First-principles data

amorphous InGaZnO4 of low density (5.24 g/cm³), O atom (neighbours Ga at 1.79 Å (which has 4 O), Zn at 1.87 Å (4 O), In at 2.15 Å (5 O)), defect-free, quenched sample 6, 1 eV broadening, energy scale calibrated to ZnO's measured peak | r²SCAN with half a core hole (remark: such values missed their lab check; a learned potential made the glass) | O K-edge absorption onset at a cross section of 0.25 Mb: 532.36 eV | E_centroid (O K-edge XAS, 528–548 eV): 539.11 eV | oxygen K-edge absorption peak energy (1st of 2 peaks): 536.0 eV | energy position of oxygen K-edge XANES peak 2 of 2: 544.0 eV
otherwise H-terminated Si(001)-(2×1), reaction Ga(CH3)2* + H* → GaCH3* + CH4(g) (elimination from an adsorbed fragment; the group's CH3 leaves with the other site's H, and its Ga atom bonds to that site) at neighbouring atoms of two dimers in one row (Si-Ga(CH3)2 and Si-H), cell area 2.36 nm² | r²SCAN+rVV10 | zero-point correction to the activation barrier: -0.04 eV | ΔZPE (reactants → separated products): 0.05 eV
amorphous indium gallium oxide with an atomic In:Ga ratio of 1:5, O atom (neighbours Ga at 1.84 Å (which has 4 O), Ga at 1.90 Å (5 O), In at 2.13 Å (5 O)), pristine, quenched model 5 | HSE06 ΔSCF on r²SCAN geometries (remark: not checked against measurements; a learned potential made the glass) | ΔE_B(O 1s) with respect to the pristine-film O average: 0.16 eV
wurtzite-type Al0.67Sc0.33N(0001) capacitor with Ti-terminated TiN(111) electrodes at zero bias, 8 cation planes thick, ordered alloy with zigzag chains of the rarer cation, rock-salt TiN strained to fit the film, abrupt single-domain model, with 1/3 H added for each outermost cation at its top interface, polarized toward the top interface | PBEsol with a finer k-mesh on r²SCAN+rVV10 geometries (remark: the same calculation in HSE06 missed its lab check; the electrode is strained by up to 5.6%) | electron barrier height for polarization directed away from the interface: 0.52 eV | conduction-band offset from the electrode Fermi level (P toward the interface): 1.24 eV | hole Schottky barrier height with polarization pointing away from the interface: 2.36 eV | Schottky barrier for holes Φ_Bp (P toward the contact): 1.65 eV
fluorinated anatase TiO2(001), with 4.7 terminal F per nm², after replacing 1.6 O per nm² by 2 F each, 1.28 nm² cell | RPBE//r²SCAN+rVV10 (remark: a rebuilt layer, which a real surface needn't reach) | ΔE_vac vs. the unmodified surface (referenced to the potential deep in the slab): 0.08 eV
the aqueous oxidation of the In-As bond of In(OH)2(H2O)-AsH2 (a cluster model of InAs) by H2O2, 1 further explicit water, etchant at 1 mol/L, multistep oxidation | ωB97M-V/SMD//B3LYP-D4 (remark: this method missed its lab check; probably too high, as this functional overestimates saddles with a long O-O bond; includes the metal's uptake of water; the metal may hold too few waters) | Gibbs energy of the first transition state relative to the separated reactants, As-O forms and O-O breaks, 25 °C: 118.7 kJ/mol
α-cristobalite SiO2(101) with 4.9 single silanols per nm², band of the O-H stretch of weakly hydrogen-bonded OH bonded to Si (one mode per cell) at the reacting site after the step O-H* + Hf(MeCp)2Me(OMe) → O-Hf(MeCp)2Me* + MeOH, 1.6 nm² cell | r²SCAN+rVV10 (remark: not checked against measurements; the product may have lower forms) | infrared intensity per cell for polarization perpendicular to the surface: 15 km/mol
formation of RhH(Me-amd)F(CO)2 from Rh(Me-amd)(CO)2 and HF by gas-phase oxidative addition, Me-amd: N,N'-dimethylacetamidinate | transition-state theory with Eckart tunneling on ωB97M-V//ωB97X-D3(BJ) (remark: this method missed its lab check on rates; may be far slower at low pressure) | log10 of the high-pressure-limit rate constant (cm³ molecule⁻¹ s⁻¹) at 100 °C: -36.0 | log10 of the high-pressure-limit rate constant (cm³ molecule⁻¹ s⁻¹) at 200 °C: -31.2 | log10 of the high-pressure-limit rate constant (cm³ molecule⁻¹ s⁻¹) at 300 °C: -28.0 | log10 of the high-pressure-limit rate constant (cm³ molecule⁻¹ s⁻¹) at 400 °C: -25.7
O_i in a-In-Ga-Zn-O (In:Ga:Zn = 2:1:1), site where it relaxes to a peroxide ion at charge 0, O bonded to In (2.25, 2.34 Å) and its partner O to In (2.23, 2.29, 2.30 Å), E_F at the conduction band bottom, against ½O2 | r2SCAN (remark: a learned potential made the glass; not checked against measurements, and a related check on crystals missed; a single hole may be bound too weakly; one site in one model; includes a lasting rearrangement of the glass) | energy of formation for charge state -1: 0.22 eV
GaN in the flat-layer P6_3/mmc-type hexagonal structure (planarity imposed), 8.33% of cation sites occupied by In, pinned to the wurtzite polymorph's (0001) surface mesh, biaxial in-plane strain of +3%, cation disorder from a single Ga44In4N48 SQS | HSE06 on r²SCAN+rVV10 geometries (remark: this method missed its lab check) | computed energy gap (counting any defect levels): 2.61 eV
gaseous P(CF3)2, name: bis(trifluoromethyl)phosphorus | binary-encounter-Bethe (BEB) theory on G0W0 levels//ωB97X-D3(BJ) (remark: not checked against measurements) | total ionization cross section at an incident electron energy of 100 eV: 12.7 Å² | total ionization cross section at an incident electron energy of 200 eV: 11.5 Å² | total ionization cross section at an incident electron energy of 500 eV: 7.52 Å² | total ionization cross section at an incident electron energy of 1000 eV: 4.78 Å²
amorphous gallium zinc oxide with an atomic Ga:Zn ratio of 5:1, Ga atom (bonded to 4 O and 1 H; to 4 O without the defect; 1.76 Å from the defect) at an O vacancy with one H 4.0 Å away (charge +1; as H on metal; the missing O was bonded to 3 Ga; the metals nearest to the vacant site are Ga at 1.7 Å, Ga at 2.1 Å, Ga at 2.4 Å, Ga at 3.0 Å and Ga at 3.4 Å) | r2SCAN (remark: not checked against measurements; a learned potential made the glass; includes a lasting rearrangement of the glass; without the cell's charged background, about 0.2 eV higher per unit of positive charge; with the core hole its sign may differ) | initial-state chemical shift of the Ga 1s binding energy from its mean in the defect-free film: 0.32 eV | initial-state chemical shift of the Ga 1s XPS binding energy from the same atom's defect-free value: 0.19 eV
gas-phase abstraction from Si(CH3)4 by atomic oxygen to form Si(CH2)(CH3)3 and OH | transition-state theory with Eckart tunneling on PBE0-D3(BJ)//ωB97X-D3(BJ) | log10 of the high-pressure-limit rate constant (cm³ molecule⁻¹ s⁻¹) at 100 °C: -11.3 | log10 of the high-pressure-limit rate constant (cm³ molecule⁻¹ s⁻¹) at 200 °C: -11.2 | log10 of the high-pressure-limit rate constant (cm³ molecule⁻¹ s⁻¹) at 300 °C: -11.2 | log10 of the high-pressure-limit rate constant (cm³ molecule⁻¹ s⁻¹) at 400 °C: -11.1
the reaction Rh(CH2CHCHCH2)(Cp)* → Rh(Cp)* + CH2CHCHCH2* on Rh(111) precovered with 10.2 O per nm², 1.57 nm² cell | r²SCAN+rVV10//rev-vdW-DF2 (remark: the same calculation in rev-vdW-DF2 missed its lab check on clean surfaces' barriers; DFT didn't follow the whole path; the slab's lower magnetic state isn't used; the clean surface's value is doubtful; it binds differently on the clean surface) | change in apparent activation energy relative to the clean surface, both measured from the gas phase: 1.85 eV
In-Ga-Zn oxide (amorphous, 2:1:3 metal atomic ratio), In atom (with a share of the trapped electrons; neighbours O at 2.16, 2.26, 2.33, 2.40 and 2.42 Å; nearest metal Zn at 2.77 Å; 3.04 Å from the defect) at interstitial H (charge -1; as a hydroxyl; nearest metals Zn at 2.2 Å, In at 2.4 Å, In at 2.6 Å, Zn at 2.7 Å and Zn at 2.8 Å) | r²SCAN ΔSCF (remark: not checked against measurements; a learned potential made the glass; it may ionize in a larger cell; metals trap two of the electrons, and in HSE06 such forms are almost never as stable as charge +1; without the cell's charged background, about 0.2 eV higher per unit of positive charge) | ΔE_B(In 3d) with respect to the pristine-film In average: -0.94 eV
SiO2/4H-SiC(11-20) interface with one nearby C atom replaced by B, distance 2.2 Å from interface 1 into 4H-SiC | HISS (remark: one site in one model; a metastable level in HSE06; includes a wider rearrangement of the stack; the same calculation in HSE06 missed its lab check) | +1/0 CTL referenced to the 4H-SiC VBM: 1.39 eV | 0/-1 CTL referenced to the 4H-SiC VBM: 1.40 eV
theta-Al2O3, F(O)–H(i) pair, charge +1, spin 1/2, on the O site with 3 Al at a mean 1.83 Å, about C1 symmetry, nucleus: O with 4 Al at 1.82 to 2.02 Å, 2.3 Å from the atom with the most spin | DD-PBE0 on HSE06 geometries (remark: this charge is never the stable one) | ¹⁷O isotropic hyperfine coupling constant: -16.7 MHz | electron–nuclear dipolar coupling constant T for ¹⁷O (A∥ = A_iso + 2T): -3.87 MHz | quadrupolar coupling constant χ of oxygen-17: -1.07 MHz | spin-up minus spin-down electron count in the atom's Voronoi cell: 0.021 electrons
amorphous gallium zinc oxide with an atomic Ga:Zn ratio of 1:2, metal atom (of those within 4 Å) whose 1s level changes most at an O vacancy (charge +2) | HSE06 ΔSCF on r²SCAN geometries (remark: not checked against measurements; a learned potential made the glass; most sites include a lasting rearrangement of the glass) | intersite spread in the chemical shift of the Zn 2p photoelectron binding energy (1σ, restricted to the 25 sites where that atom is Zn): 0.48 eV
(100)-oriented MgO with a clean surface, ligand transfer O* + MoF6 → O-MoF5* + F*, which hands F to a top Mg atom (originally bonded to 5 O), 1.41 nm² supercell | rev-vdW-DF2//r²SCAN+rVV10 (remark: not checked against measurements; a higher saddle may lie on the way; a lower path may exist; includes a rearrangement of the surface; its electronic state is in doubt; the path was followed in a higher electronic state) | activation barrier in the reverse direction: 0.25 eV
gaseous SiH2(iBu), name: dihydrido(isobutyl)silicon | binary-encounter-Bethe (BEB) theory on G0W0 levels//ωB97X-D3(BJ) (remark: this method missed its lab check) | maximum total electron ionization cross section σ_max: 16.3 Å²
subsurface interstitial O under the Si/Ti-terminated Ti5Si3(0001) surface, the most weakly bound atom of an adsorbed layer of 10.4 O atoms/nm² (5 per cell), with the others left on the surface, most stable site up to 2.15 Å deep | rev-vdW-DF2 | lowest of three vibrational eigenfrequencies with only the O atom free to move: 382 cm^-1 | O vibrational frequency (second highest of three modes, frozen lattice): 414 cm^-1 | O local vibrational mode (LVM) frequency, highest of three, host frozen: 453 cm^-1
Ta2C [P-3m1], Sn migration by the interstitial mechanism | optB86b-vdW on r²SCAN geometries (remark: not checked against measurements) | E_m in the (001) plane: 3.04 eV | upper-bound activation energy for migration in three dimensions: 3.99 eV | formation energy of the highest transition state for Sn migration, referenced to bulk Sn: 11.39 eV
intermediate of the gas-phase silylation Ta(N(CH3)2)5 + SiH2Cl2 → Ta(N(CH3)2)4(SiHCl2) + HN(CH3)2, 2S + 1 = 1, sole reacting bonds: old Ta-N, new H-N | ωB97X-D3(BJ) | ΔS with respect to the free reactants at 298 K and 1 bar: -193.0 J/(mol K) | Ta···Cl separation in the additional bonding contact between the reactants: 2.69 Å | MBO of the extra Ta–Cl bond between the two reactants: 0.56 | Hirshfeld charge of the first reactant fragment: 0.32 e
Cl_ad on free-standing 1L 2H-MoS2 at ε_biax = −2% | r²SCAN+rVV10 (remark: not checked against measurements) | binding energy of the free neutral atom to the sheet (positive if bound): 0.85 eV
HfSi(210) surface reaction HfBr4* → HfBr3* + Br* (Si-terminated slab, cell edges b < c < a) | r²SCAN+rVV10//rev-vdW-DF2 (remark: this method puts whole depositions too far uphill) | reaction energy with each species adsorbed separately: -0.04 eV
wurtzite AlN [P6_3mc, hexagonal], Ge(Al)–V(Al) pair, charge 0, spin 1, about C1 symmetry, nucleus: Al with 4 N at 1.87 to 1.92 Å, 4.59 Å from the atom with the most spin | r²SCAN on HSE06 geometries (remark: the isotropic part lacks core polarization) | a_iso(²⁷Al): -13.5 MHz | ²⁷Al anisotropic hyperfine constant b (A∥ = a + 2b): 0.33 MHz
Pt [Fm-3m, cubic], (132) face, stepped surface with (111) terraces, unreconstructed | PBEsol (remark: not checked against measurements) | work function Φ: 5.50 eV [observed: Pt (Fm-3m): work function 5.36 eV (average value)]
V_Ga near the interface of pseudomorphic Al0.25Ga0.75N on GaN(0001), 6.2 Å into GaN from interface 1, Ga-face GaN (0001) / Al0.25Ga0.75N, 4-fold N coordination | r2SCAN (remark: one site in one model; one charge is only metastable; the defect moves or rebonds away from this site; a broken-symmetry spin state; the same calculation in HSE06 missed its lab check) | +2/+1 trap level above the GaN valence band edge: -0.03 eV
aqueous Zr(OH)2F-OZr(OH)3 + H3PO4 reaction (Zr–O cleavage, ZrO2 cluster model), plus 3 explicit H2O, etchant conc. 1 M, route beginning with attachment of the incoming group to the metal | r²SCAN-D4/SMD//B3LYP-D4 (remark: this method missed its lab check; the change with temperature is unreliable; the metal has fewer neighbors than in many solids, so may react far more easily than its film; the metal may hold too few waters; ωB97M-V's barriers on metals are below measured ones; forms with a further bridge, which can be much lower, were left out) | common logarithm of the transition-state theory (TST) rate per bond per second in 1 molar etchant at 80 °C: 6.4 | common logarithm of the transition-state theory (TST) rate per bond per second in 1 molar etchant at 160 °C: 7.6
In-Ga-Zn oxide (amorphous, 1:2:1 metal atomic ratio), O atom (bonded to 1 In and 2 Ga at 1.87 to 2.19 Å), pristine, quenched model 5 | r2SCAN (remark: such values missed their lab check; a learned potential made the glass) | ¹⁷O quadrupole coupling constant (C_Q): 5.72 MHz | η (EFG): 0.46
OH-covered monoclinic HfO2(-111) (2.3 terminal OH nm⁻², 2.3 bridging OH nm⁻²), those unreacted O-H bonds that were held in place (3 per cell) around the step Mo(CO)6 → Mo(CO)5* + CO, 1.3 nm² surface cell | finite-field PBEsol (remark: not checked against measurements; each bond is taken as a local mode) | integrated molar absorption coefficient summed over their IR stretching bands (before the step, field normal to the surface): 94 km/mol
gaseous Hf(MeCp)(NMe2)3, name: tris(dimethylamido)(methylcyclopentadienyl)hafnium | G0W0@ωB97X-D3(BJ)//ωB97X-D3(BJ) (remark: not checked against measurements) | binding energy of occupied level 25 counted down from the HOMO, degenerate levels counted once: 39.1 eV